formula, space group, functional, result
Pd2BiTe, "Pbcm, No. 57", r²SCAN, PDOS(EF) of palladium 4d orbitals per eV per atom of Pd 0.28; PDOS(EF) of bismuth 6s orbitals per eV per atom of Bi 0.057; PDOS(EF) of bismuth 6p orbitals per eV per atom of Bi 0.45; PDOS(EF) of tellurium 5s orbitals per eV per atom of Te 0.037; PDOS(EF) of tellurium 5p orbitals per eV per atom of Te 0.55
Ta2WGa2, "P4/mbm, No. 127", r²SCAN, real part of the dielectric constant at a wavelength of 633 nm 4.0; absorptive part ε2 of the complex permittivity for 633 nm light 19
Sb2O5, "C2/c, No. 15", r²SCAN shifted to the HSE06 gap, "calculated optical absorption onset relative to Eg 0.22 eV; E_onset (direct absorption, α = 10/μm) 4.07 eV; 589 nm absorption coefficient due to k-conserving transitions 0.00 per μm; theoretical maximum power conversion efficiency of a 0.5 μm thick solar cell from direct absorption 11.0 %"
Be3Mn4Si3O12Se, P-43n, r²SCAN+U, ΔHf -2.68 eV atom⁻¹
Sr6Au5Sn, "Immm, No. 71", r²SCAN, color coordinate L* 78; CIE a* 4; b* value 33; chroma C* 33
Mn2CoAl, "F-43m, No. 216", r²SCAN, color coordinate L* 78; CIE a* -2; b* value 4; chroma C* 5
NiPt3, Imm2, r²SCAN, modulus of rigidity (G) 72.5 GPa; Young modulus 197 GPa; transverse contraction ratio 0.36; mass density 18.4 g cm⁻³; bulk modulus under hydrostatic loading 236 GPa; universal anisotropy index A^U 1.5
Sc6PtAg5, "Immm, No. 71", r²SCAN, ratio of absorption cross-section to particle volume for a small sphere suspended in water at wavelengths of 400 to 700 nm 28 μm²/μm³; ratio of absorption cross-section to particle volume for a small sphere suspended in water at wavelengths of 700 to 1350 nm 8.9 μm²/μm³
Gd7Ti8O26, "P1, No. 1", HSE06, magnitude of the largest Gd magnetic moment within atomic spheres 6.85 μB; magnitude of the largest Ti magnetic moment within atomic spheres 0.60 μB
Chevrel-phase YbMo6S8, -, r²SCAN, average Bader volume per Yb atom 16.3 Å^3; average Bader volume per Mo atom 13.2 Å^3; average Bader volume per S atom 22.5 Å^3
Y3In3HfTe8, R-3m, r²SCAN+rVV10, solar absorptivity of the opaque material 64 %; visible light transmittance of a 10 nm film 38 %; hyperbolic spectral bandwidth Δ(ħω) 0.00 eV; average imaginary part of the interband relative permittivity (800–2500 nm) 1.2
Ca2Fe3O8, "P-1, No. 2", r²SCAN+U shifted to the HSE06 gap, index of refraction at 51° to the b-axis for a wavelength of 589 nm 2.10; 589 nm refractive index for polarization 46° off the c-axis 2.60; refractive index n at 38° from [100] (λ = 589 nm) 2.99
YCrSi2, "Cmcm, No. 63", r²SCAN, bulk modulus B 99 GPa
RhPt6Au, P4/mmm, r²SCAN, "normalized volume derivative of the magnetic moment, (V/M)(dM/dV) 1.79; bulk modulus under hydrostatic loading 246 GPa"
EuBr3·6H2O, P2/c, r²SCAN+rVV10, opposite-spin valence band edge below the VBM 0.07 eV; E_CBM(opposite spin) − E_CBM 3.98 eV
YbGa2Al2, I4/mmm, r²SCAN, wavelength of the reflectance dip 700 nm; R at the reflectance dip 52 %
NiCuZnGa, "F-43m, No. 216", r²SCAN, wavelength of the reflectance dip 560 nm; R at the reflectance dip 28 %
K2AcReN4, I-4, r²SCAN, ΔHf -0.71 eV atom⁻¹
AlSbSe4, "C2/m, No. 12", r²SCAN+rVV10, real part of the dielectric constant at a wavelength of 633 nm 9.1; absorptive part ε2 of the complex permittivity for 633 nm light 2.8
V(SO4)2, P1, r²SCAN+U, magnetization M 0.09 Bohr magnetons per atom
V3Mo3B4, "Amm2, No. 38", r²SCAN, interband contribution to ε2 at 3 eV 21; interband contribution to ε2 at 5 eV 15
CoPtP, "F-43m, No. 216", r²SCAN, unscreened Drude plasma frequency ħω_p 4.91 eV; lowest plasmon energy ħω_pl 22.14 eV; localized surface plasmon resonance quality factor −ε1/ε2 at 633 nm 0.02; solar absorptivity of the opaque material 43 %; visible light transmittance of a 10 nm film 22 %; average imaginary part of the interband relative permittivity (800–2500 nm) 22
La5YMg4, P4/mmm, r²SCAN, avg. Bader charge (La) 0.53 e; avg. Bader charge (Y) -0.17 e; avg. Bader charge (Mg) -0.62 e
Sc4SnBiN2, "P-6m2, No. 187", r²SCAN, "resistivity × MFP, worst axis 52.2 ×10⁻¹⁶ Ω m²"